Calculated properties

alpha-aluminium oxide [R-3c, rhombohedral], Hf–Zn complex (Hf(Al)–Zn(Al)), charge -1, spin 1/2, about C1 symmetry, nucleus: Zn with 6 O at 1.91 to 2.25 Å, part of the defect, 2.82 Å from the atom with the most spin by HSE (remark: the isotropic part lacks core polarization) -> isotropic hyperfine coupling constant of ⁶⁷Zn 2.48 MHz, axial hyperfine parameter b(⁶⁷Zn) (where A∥ = a + 2b) 0.43 MHz